First-principles data

amorphous In-Ga-Zn oxide (In:Ga:Zn = 1:1:2), O atom (bonded to 2 In and 1 Zn at 1.91 to 2.26 Å), defect-free, quenched sample 1
functional: DFT (r2SCAN)
remark: such values missed their lab check; a learned potential made the glass
¹⁷O C_Q: 3.68 MHz
EFG asymmetry parameter η: 0.61

gas-phase dissociative ionization e⁻ + GeHEt → GeH + C2H5⁺ + 2 e⁻
functional: CCSD(T)//ωB97X-D3(BJ)
remark: not checked against measurements
0 K thermochemical limit for the reaction: 10.63 eV

orthorhombic Pca2_1 HfO2 with Al and Ti on 6.25% and 3.12% of the cation sites and compensating V_O on 1.56% of the O sites, stress-free, one quasi-random Hf29Al2TiO63 cell, uniform polarization reversal with the polar and spacer layers swapping roles
functional: DFT (LDA)
remark: not checked against measurements
energy of the polarization-reversed state with respect to the starting state, for a fixed dopant arrangement: 22.3 meV per formula unit
P_s along c (ΔP/2): 47.3 μC cm⁻²

a-InGaZnO (In:Ga:Zn = 1:1:4), O atom (bonded to 4 Zn; 3.06 Å from the defect) at an O vacancy (charge 0; the missing O was bonded to 1 Ga and 2 Zn; nearest metals Zn at 1.5 Å, Ga at 1.6 Å, Zn at 1.8 Å, Zn at 3.4 Å and In at 3.6 Å)
functional: DFT (r2SCAN)
remark: such values missed their lab check; a learned potential made the glass
¹⁷O C_Q: -1.62 MHz
EFG asymmetry parameter η: 0.20

orthorhombic YSi (space group #63), jump of one matrix silicon atom into an adjacent vacant silicon site, 3.84 Å jump with fractional vector 0, 0, -1
functional: DFT-PBEsol
remark: not checked against measurements; not relaxed in its magnetic state
energy barrier E_b: 3.35 eV

OH-terminated α-cristobalite SiO2(101) with 4.9 OH nm⁻² as single silanols, reaction O-TaCl4* + H → O-TaCl3* + HCl (ligand's removal by a hydrogen atom; following O-H* + TaCl5 → O-TaCl4* + HCl; the grafted Ta is bonded to one O and one OH of the surface), 1.63 nm² cell
functional: r2SCAN+rVV10
remark: not checked against measurements
activation energy from the adsorbed state: 0.06 eV
barrier height measured from the separated reactants: 0.00 eV
reverse barrier from the adsorbed products: 0.82 eV
overall energy barrier including desorption (largest rise from any state to a subsequent one): 0.09 eV

nitrogen substituting for oxygen in amorphous indium zinc oxide with In:Zn = 2:1, at an O site originally bonded to In at 2.09 Å, In at 2.22 Å, In at 2.25 Å, Zn at 2.47 Å, Fermi level at the conduction band minimum, against ½N2 and ½O2
functional: hybrid DFT (HSE06)
remark: a learned potential made the glass; not checked against measurements, and a related check on crystals missed; a single hole may be bound too weakly; one site in one model
defect formation energy E^f[X^q] for q = 0: 4.71 eV

formation of Ta(O)(OH)2(ONH2) and Ta(O)(OH)3 from NH2OH and Ta(O)(OH)2(OTa(O)(OH)2) in an aqueous medium, undissociated molecules at 1 mol/L in pure water, no explicit solvent
functional: ωB97M-V/C-PCM//B3LYP-D4
remark: checked against only a few measurements
ΔG_rxn at 25 °C: -15.5 kJ/mol

diamond cubic Si (space group Fd-3m), interstitial Co
functional: DFT (r2SCAN)
minimum Co–Si interatomic distance in charge state +1: 2.38 Å

Mo(110), with half a layer of O in threefold hollows (2×1), etch step *Mo + *OH + HF(g) → *Mo-F + H2O(g) (HF turning OH into H2O; once the site has reacted with 1 HF), 1.12 nm² cell
functional: rev-vdW-DF2//r2SCAN+rVV10
remark: not checked against measurements; a lower path may exist
activation energy from the adsorbed state: 0.36 eV
E_TS − E_separated reactants: -0.18 eV
reverse barrier from the adsorbed products: 0.04 eV

a-InGaZnO (In:Ga:Zn = 3:1:2), O atom (neighbours Zn at 2.08 Å (which has 4 O), In at 2.17 Å (5 O), In at 2.25 Å (6 O), In at 2.27 Å (6 O); 2.4 Å from the defect) at interstitial H (charge 0; as H on metal; nearest metals In at 2.4 Å, Zn at 2.7 Å, Zn at 2.8 Å, Zn at 3.0 Å and In at 3.1 Å)
functional: HSE06 on r2SCAN geometries
remark: a learned potential made the glass; the structure isn't a minimum in HSE06; this form is never the stable one in HSE06
l = 0 component of the spin population in the atom's PAW augmentation sphere: 0.003 electrons
p-electron spin moment of the atom within its PAW sphere: 0.058 electrons

B-doped wurtzite AlN with B on 16.7% of cation sites, confined to alternate (0001) planes, stress-free, Al40B8N48 cell
functional: r2SCAN+rVV10
mean basal-plane Born effective charge of Al (⊥ c): 2.55 e
mean Z*_∥(Al), parallel to c: 2.74 e
mean basal-plane Born effective charge of B (⊥ c): 2.31 e
mean Z*_∥(B), parallel to c: 2.33 e
mean basal-plane Born effective charge of N (⊥ c): -2.51 e
mean Z*_∥(N), parallel to c: -2.67 e

wurtzite AlN co-doped with Zn (8.33% of cation sites) and Ti (8.33% of cation sites), stress-free, one quasi-random Al40Zn4Ti4N48 cell, single domain
functional: DFT (LDA)
remark: the same calculation in r2SCAN+rVV10 missed its lab check
piezoelectric strain constant d33: 8.6 pm/V
piezoelectric strain constant d31: -3.3 pm/V
piezoelectric strain constant d15: -3.0 pm/V
d33,f (clamped film, along c): 6.03 pm/V

5-layer stack of MoS2 in AbA BaB AcA CaC AcA stacking, sites lettered from the bottom, anions in capitals
functional: HSE06 on r2SCAN+rVV10 geometries
remark: not checked against measurements
calculated band gap: 1.51 eV

rhombohedral LaAlO3 (space group #167), Ge on the Al site (GeAl), charge +1
functional: DFT (r2SCAN)
avg. Bader charge (6 O sites, 1.9 Å from defect center): -1.46 e
avg. Bader charge (8 La sites, 3.3 Å from defect center): 2.16 e
avg. Bader charge (3 Al sites, 3.8 Å from defect center): 2.53 e

the gas-phase dissociative ionization e⁻ + SiCpH2 → SiCpH⁺ + H + 2 e⁻
functional: r2SCAN-D4//ωB97X-D3(BJ)
remark: not checked against measurements
0 K thermochemical limit for the reaction: 9.58 eV

InGaZnO4 (amorphous, initially bare) after 2-for-1 substitution of Br for O at 1.7 O sites per square nanometer, removal of one surface atom as GaBr3(g), 1.16 nm² cell
functional: RPBE//r2SCAN+rVV10
remark: not checked against measurements; an upper bound; one patch of a glass that a learned potential made
E_removal (easiest site found, any ligands from the surface): 3.68 eV

hexagonal La2O3, La vacancy (VLa), charge -2, spin 1/2, about Cs symmetry, nucleus: La with 7 O at 2.30 to 2.96 Å, 2.86 Å from the atom with the most spin, mean of 2 alike
functional: hybrid DFT (HSE06)
remark: this charge is never the stable one; the state is in doubt; the isotropic part lacks core polarization
A_iso(¹³⁹La): -24.9 MHz
axial component T of the ¹³⁹La A-tensor (A∥ = a_iso + 2T): -2.13 MHz

hexagonal Zr (space group #194), Al on a lattice site (AlZr)
functional: DFT (r2SCAN)
local magnetic moment on Al: 0.0 μ_B
trace of the relaxation volume tensor: -9.4 Å3
minimum Al-Zr distance: 3.11 Å

surface reaction HCOOH_ads → COOH_ads + H_ads on single-crystal Ni(111)
functional: optB88-vdW//rev-vdW-DF2
remark: not checked against measurements
reaction energy with each species adsorbed separately: -0.33 eV

gaseous i-C3F7, name: heptafluoroisopropyl radical
functional: r2SCAN-D4//ωB97X-D3(BJ)
remark: this method's mean absolute error is over its lab check's limit
adiabatic electron affinity EA_ad: 2.35 eV

amorphous form of In2O3, In atom (bonded to 5 O; to 4 O without the defect; 3.08 Å from the defect) at an O vacancy holding one H (charge +1; as H on metal; the missing O was bonded to 3 In; nearest metals In at 1.6 Å, In at 2.2 Å, In at 2.4 Å, In at 3.1 Å and In at 3.8 Å)
functional: LAK on r2SCAN geometries
remark: such values missed their lab check, which had only other elements; a learned potential made the glass; includes a lasting rearrangement of the glass
C_Q (e²qQ/h) of ¹¹⁵In: 157 MHz

the reaction CH2NH* → CHNH* + H* on Si-terminated HfSi(210) (axes b < c < a)
functional: optB88-vdW//rev-vdW-DF2
remark: the same calculation in rev-vdW-DF2 missed its lab check
activation energy (E_a) relative to the adsorbed reactant state: 0.76 eV
E_TS − E(gas-phase reactant): -1.11 eV

dissociation of gaseous CH3CCl3 into CCl3 and CH3, parent molecule: 1,1,1-trichloroethane
functional: PBE0-D3(BJ)//ωB97X-D3(BJ)
remark: not checked against measurements
D_0: 3.47 eV

NiF2(110), reaction NiCl* + F* + HCl(g) → NiCl2* + HF(g) at a top Ni atom (originally bonded to 5 F), 1.20 nm² cell
functional: RPBE//r2SCAN+rVV10
remark: not checked against measurements; a state may be metastable
reaction energy of ligand uptake: 0.15 eV

NH2 adsorbate on a clean bixbyite Y2O3(111) slab, coverage 0.52 per nm², intact
functional: ωB97M-V//r2SCAN+rVV10
remark: not checked against measurements
binding energy to the surface (negative if bound): -1.01 eV

β-Si3N4 (space group #176), Mg–O defect pair (MgSi–ON), charge 0, spin 1/2, on the N site with 3 Si at a mean 1.74 Å, about C1 symmetry, nucleus: Si with 4 N at 1.72 to 1.74 Å, 1.74 Å from the atom with the most spin, the higher in isotropic coupling's size of 2 such
functional: r2SCAN on HSE06 geometries
remark: the isotropic part lacks core polarization
²⁹Si isotropic hyperfine coupling constant: 27.6 MHz
b(²⁹Si) (A∥ = a + 2b): 0.23 MHz

gaseous cyclopentadiene (CpH), C atom (bonded to H and 2 C; C-C 1.35 to 1.46 Å; one of 2 alike), isolated molecule
functional: r2SCAN on r2SCAN+rVV10 geometries
atoms-in-molecules (AIM) charge on C in the ground state: -0.14 e
Q_Bader of C (final state, incl. core-hole charge): -1.21 e

gas-phase reaction SeH(OEt) → SeH(OH) + C2H4
functional: PBE0-D3(BJ)
remark: not checked against measurements
Δ‡H at 298 K (one step): 234.7 kJ/mol
activation entropy ΔS‡ at T = 298 K and p = 1 bar for a single step: 3 J/(mol K)

polar orthorhombic Hf0.5Zr0.5O2 (space group 29) with cation-site Gd at 6.25% and compensating O vacancies on 1.56% of the O sublattice, (111) film at -1% biaxial strain, one quasi-random Hf15Zr15Gd2O63 cell, uniform polarization reversal with oxygen crossing the cation planes, through Pbcm
functional: HSE06 on r2SCAN+rVV10 geometries
remark: not checked against measurements
barrier height for polarization switching: 165.3 meV per formula unit

gaseous VO2(OH), name: hydroxodioxovanadium
functional: ωB97M-V//ωB97X-D3(BJ)
remark: not checked against measurements
electron affinity (vertical): 2.24 eV
adiabatic electron affinity EA_ad: 2.61 eV

cleavage of the SiHF-Si backbond by HF2⁻ in water on an edge of the H-capped Si10 cage model of Si(100), 3 further explicit waters, etchant at 1 mol/L, associative path
functional: PBE0-D3(BJ)/SMD//B3LYP-D4
remark: this method missed its lab check
ΔG of the reactant complex vs. separated reactants (25 °C): 30.6 kJ/mol
G_rel of the intermediate (adduct, 25 °C, separated reactants as reference): 21.0 kJ/mol
Gibbs energy of the second transition state relative to the separated reactants (Si-F forms, Si-Si breaks and 2 H transfers, 25 °C): 77.7 kJ/mol
ΔG_PC relative to isolated reactants (T = 25 °C): -56.8 kJ/mol